First-principles data

| Compound | Space group | Case | Functional | Lattice constant a [Å] | Lattice constant b [Å] | Lattice constant c [Å] | Density [g/cm³] | Mean distance to the nearest neighbour [Å] |
|---|---|---|---|---|---|---|---|---|
| orthorhombic MoMnAs₂ | No. 31 | moments aligned in the same direction | DFT (PBEsol) | 3.320 | 5.799 | 6.319 | 8.209 | 2.452 |